First-principles data

## tetragonal AlMoTa2N2 in P4/nmm
HSE03 results
average volume per atom: 12.1 Å^3/atom

## cubic RuRh3 in Pm-3m
DFT-r2SCAN results
lowest zone-center optical phonon frequency (negative if imaginary): 173.2 cm^-1

## delafossite CuYO2 in R-3m, (11-20) in-plane biaxial strain of +1%
DFT-PBEsol results
lowest zone-center optical phonon frequency (negative if imaginary): 123.7 cm^-1
average high-frequency dielectric constant: 5.036
n∞ (orientational average): 2.244

## GaN (gallium nitride), (10-10) in-plane biaxial strain of +1%
DFT-r2SCAN results
strain energy per atom: 2.625 meV per atom
mean in-plane stress σ∥ (positive = tensile): 3.921 GPa

## cubic ZnMg3O4 in Pm-3m, (001) in-plane biaxial strain of +1%
DFT-r2SCAN results
average volume per atom: 9.5 Å^3/atom

## L21 SnCo2Sc, P = 5 GPa
DFT-HSE06 results
remark: doubtful
lowest zone-center optical phonon frequency (negative if imaginary): 161.7 cm^-1

## AlAs (aluminum arsenide), (111) biaxial strain, ε∥ = +2%, ε⊥ = 0
GFN1-xTB (tight binding) results
strain energy per atom: 7.995 meV per atom
mean in-plane stress σ∥ (positive = tensile): 2.818 GPa

## cubic MgRh2Li in Fm-3m
PET-OMat-S (machine-learned potential) results
remark: without LO-TO splitting
highest phonon wavenumber at q = 0 (without LO–TO splitting): 393 cm^-1

## cubic zirconia
DFT-PBEsol results
average high-frequency dielectric constant: 5.848
n∞ (orientational average): 2.418
birefringence (ne − no): 0.000
experimental value: electronic permittivity = 4.8 (cubic), refractive index = 2.17 (cubic); ZrO2 (phase not stated): size of the birefringence = 0.07

## cubic BaSiF6 (barium hexafluorosilicate) in Fm-3m
PBEsol+D3 results
shear modulus (VRH average): 15.12 GPa
modulus of elasticity (Hill average): 41.16 GPa
elastic stiffness c11: 129.6 GPa
elastic stiffness c12: 9.20 GPa
elastic stiffness c44: 2.78 GPa

## RhAg in Pm-3m
HSE12 results
remark: without LO-TO splitting
highest phonon wavenumber at q = 0 (without LO–TO splitting): 191 cm^-1

## hexagonal YKO2 in P6_3/mmc
DFT-PBEsol results
lowest zone-center optical phonon frequency (negative if imaginary): 53.84 cm^-1
average high-frequency dielectric constant: 3.632
n∞ (orientational average): 1.906
birefringence (ne − no): -0.147

## rhombohedral AgBa2 in R-3m
PET-OMAD-S (machine-learned potential) results
average volume per atom: 48.2 Å^3/atom

## tetragonal Zn3Mg2O5 in I4/mmm
DFT-HSE06 results
calculated Eg^dir: 4.549 eV
experimental value: Zn0.6Mg0.4O (alloy, wurtzite, P63mc): optical gap = 4.35 eV (film, 298 K, direct-gap plot, excitonic edge, barrier layer, optical transmittance)

## orthorhombic SnSrO2 in Pmmn
DFT-r2SCAN results
ΔEf: -2.15 eV/atom

## monoclinic Sn2Ga2Zn2Sb5As in C2
PET-OMat-S (machine-learned potential) results
bulk modulus K: 42 GPa

## monoclinic LiCsTeBr4Cl2 in C2
DFT-PBEsol results
polycrystalline shear wave velocity: 1.129 km/s
θD from elastic constants: 114.4 K

## monoclinic Al2Fe2La2C in C2/m
HSE12s results
calculated VBM–CBM gap: 0.00 eV

## rhombohedral Al3GaInAs5 in R3m
PET-MAD-S 1.6 (machine-learned potential) results
elastic stiffness c44: 32.37 GPa
VRH Poisson's ratio: 0.261
Vickers hardness HV from an empirical formula: 5.523 GPa
longitudinal wave speed cL in a polycrystal: 5.046 km/s
polycrystalline shear wave velocity: 2.871 km/s
θD from elastic constants: 329.6 K

## AgAlO2 in Pna21
AM05 results
ΔEf: -1.87 eV/atom

## trigonal Sc2MgGeO6 in P-3m1, (0001) in-plane biaxial strain of -1.6%
DFT-PBEsol results
lowest zone-center optical phonon frequency (negative if imaginary): 31.38 cm^-1

## ZrV2Ga4 in I4/mmm
DFT (LDA) results
average volume per atom: 14.7 Å^3/atom

## monoclinic Pd2Ba2TeSe in C2/m
DFT-HSE06 results
calculated VBM–CBM gap: 0.55 eV

## rhombohedral InSc6N7 in R-3
r2SCANh results
calculated VBM–CBM gap: 1.67 eV